Within PBEsol, BaSr3Pd2Ag6Ga8 [Fmm2] (remark: doubtful: the cell and its end members may not have kept one structure) is found to have an energy of mixing from Ba2PdAg3Ga4 and Sr2PdAg3Ga4 in the P-4m2 structure of 0.450 meV/atom.
The point defect $\mathrm{S_{Br}}$ in Ba$_2$HgO$_2$Br$_2$ [#12] (sublattice concentration 1/8) was studied in HSE06, where its substitution energy equals 2.7 eV.
The (001) surface of Zr2Ni7 [C2/m] (11.9 Å film) was studied in PBEsol, where its surface energy equals 2.5 J/m².
a (110)-oriented Mn$_2$As$_2$O$_7$ surface [#12] (5.2 Å thick layer) was studied in HLE17 (remark: not the ground state), where its largest spin moment on one atom equals 4.642 μB.
The point defect $\mathrm{Au_{Co}}$ (site 2 of 2) in Ru-Co-Ni-Cu compound Ru$_3$Co$_2$NiCu$_2$ [#21] (sublattice concentration 1/8) was studied in r2SCAN, where its lattice constant a equals 5.233 Å, its lattice constant b equals 7.266 Å, its lattice constant c equals 5.220 Å, its mean distance from the doped site to its 12 nearest neighbours equals 2.672 Å and its change in volume per atom equals 1.742 %.
Within TM, Sc$_8$CS$_4$ [#166] is found to have a density of states within about 0.4 eV of the Fermi level of 0.563 states/eV per atom.
The point defect $\mathrm{Ge_{C}}$ in beta-Mn-type Mo$_3$Al$_2$C (sublattice concentration 1/4) was studied in r2SCAN, where its lattice constant a equals 6.983 Å, its mean distance from the doped site to its 6 nearest neighbours equals 2.455 Å and its change in volume per atom equals 5.782 %.
Within r2SCAN, the W-Co-Rh compound W$_6$CoRh$_5$ [#1] is found to have a density of 16.16 g/cm³, a mean distance to the nearest neighbour of 2.661 Å, a lattice constant a of 5.183 Å, a lattice constant b of 5.509 Å, a lattice constant c of 7.004 Å and a mean distance from Co to its 12 nearest neighbours of 2.709 Å.
The point defect $\mathrm{W_{Ga}}$ in Heusler FeCo$_2$Ga (sublattice concentration 1/8) was studied in optPBE-vdW, where its density of states within about 0.4 eV of the Fermi level equals 0.772 states/eV per atom, its spin polarisation near the Fermi level equals -46.54 %, its net spin moment of the cell equals 41.56 μB and its largest spin moment on one atom equals 2.788 μB.
An atomically thin sheet of IrNi$_3$Se$_8$ (iridium nickel selenide) [#164] (1-layer-thick film) was studied in r2SCAN+rVV10, where its formation energy equals -0.2 eV per atom.
Within PBEsol, the point defect $\mathrm{V_{Fe}}$ (q = 0) in Ta-Ru-Fe-Al compound TaRuFeAl [#216] (32-site supercell, all Δμ = 0 relative to the elemental phases) (remark: doubtful) is found to have a formation energy of 2.3 eV.
Within r2SCAN-L, the point defect $\mathrm{Ca_{Mg}}$ in chalcopyrite MgSiAs$_2$ [#122] (sublattice concentration 1/16) (remark: doubtful: it includes the strain energy of another functional's geometry) is found to have a substitution energy of -0.3 eV.
ZrNbCAs [#164] was studied in BEEF-vdW, where its density of states within about 0.2 eV of the Fermi level equals 0.197 states/eV per atom.
Within r2SCAN, the (11-20) facet of SrPb$_2$Te$_3$ (strontium lead telluride) [#164] (6.9 Å thick layer) is found to have a surface energy of 0.5 J/m².
The point defect $\mathrm{V_{Hg}}$ (q = 0) (site 1 of 3) in pinchite (Hg$_5$O$_4$Cl$_2$) (44-site supercell, all Δμ = 0 relative to the elemental phases) was studied in r2SCAN, where its formation energy equals 3.6 eV.
Within MACE-MPA-0 (machine-learned potential), the Zr-Pt-Hg-Au compound ZrPt$_4$HgAu$_3$ [#42] is found to have a bulk modulus of 184 GPa.
As measured, bulk PtCu3 (disordered fcc (A1), Fm-3m) has a band gap of 0 eV (metallic, no gap). The (100) surface of PtCu3 [I4/mmm] (3.7 Å film) was studied in HSE06, where its computed band gap equals 0.0 eV.
The point defect $\mathrm{Zn_{Cu}}$ in La$_2$Cu$_2$O$_5$ (lanthanum copper oxide) [#55] (sublattice concentration 1/8) was studied in r2SCAN, where its lattice constant a equals 5.470 Å, its lattice constant b equals 10.50 Å, its lattice constant c equals 3.900 Å and its change in volume per atom equals 0.682 %.
Within r2SCAN+rVV10, CoB$_2$SnO$_6$ [#148] is found to have a largest spin moment on one atom of 2.682 μB.
Within MS-PBEl, the point defect $\mathrm{Al_{Si}}$ in BaIr$_4$Si$_4$ (barium iridium silicide) [#87] (sublattice concentration 1/12) (remark: doubtful: it includes the strain energy of another functional's geometry) is found to have a substitution energy of 0.0 eV.
In experiments on bulk Sr2Ta2O7 (Cmcm), the band gap is 4.55 eV (powder). The (110) facet of Sr$_2$Ta$_2$O$_7$ (strontium tantalum oxide) [#12] (16.7 Å thick layer) was studied in PBEsol, where its computed band gap equals 4.0 eV.
The (10-10) facet of Y-Fe-Sn compound Y$_6$FeSn$_2$ [#189] (13.9 Å thick layer) was studied in PBEsol, where its work function equals 3.2 eV.
Within r2SCAN, the (0001) facet of Mg-In compound Mg$_4$In$_3$ [#176] (10.6 Å thick layer) (remark: doubtful) is found to have a density of states within about 0.2 eV of the Fermi level of 0.282 states/eV per atom.
LuAlH$_6$ (lutetium aluminum hydride) [#225] was studied in SevenNet-0 (machine-learned potential), where its bulk modulus equals 52 GPa.